First-principles data

| formula | space group | functional | surface energy [J/m²] |
|---|---|---|---|
| Co₃NiPt₄(201) | P4/mmm | r²SCAN | 1.78 |